Calculations on the reaction Mo(Cp)* → Mo* + (Cp)* on Mo(110) precovered with 10.7 O per nm² (in-plane cell area 1.12 nm²) with optB88-vdW//rev-vdW-DF2 (remark: the same calculation in rev-vdW-DF2 missed its lab check on clean surfaces' barriers; the layer has a lower arrangement that the search missed; the saddle has no imaginary mode on a rigid slab; the layer rearranges into a higher form than its reference, and a lower one may exist; DFT didn't follow the whole path; it binds differently on the clean surface) yield a transition-state destabilization relative to the clean surface, both energies referenced to the gas (positive = less stable) of 2.77 eV.
Calculations on the Oᵢ–C_{Si} center in alpha-quartz SiO₂ (charge +1, spin 1/2, about C1 symmetry, nucleus: Si with 4 O at 1.61 Å, 3.2 Å from the atom with the most spin) with DD-PBE0 on HSE06 geometries yield a Voronoi atomic spin population ρ of 0.000 electrons.
Calculations on the reaction HCl(g) → HCl(surface, split or whole) on initially bare amorphous HfO2, after adsorbing 15.1 HCl per nm² (1.20 nm² cell) with RPBE//r²SCAN+rVV10 (remark: not checked against measurements; a rebuilt layer, which a real surface needn't reach; one patch of a glass that a learned potential made) yield an average reaction energy from zero to this coverage of -0.52 eV and an average ΔE of reaction over the coverage range from 10.0 per nm² to the present coverage of -0.57 eV.
Calculations on the transition state in the aqueous cleavage of the Ge-H bond of GeH(GeH3)2-H (a cluster model of germanium) by HF2⁻ (2 further explicit waters, etchant at 1 mol/L, direct path with no adduct; at this point: Ge-F forms, Ge-H breaks and H transfer) with B3LYP-D4/C-PCM yield a Ge–H distance to the leaving group of 1.935 angstrom, an imaginary frequency (absolute value) of 487 cm-1, a forming Ge–F bond distance of 2.006 angstrom and an angle between the forming bond and the leaving-group bond of 174 deg.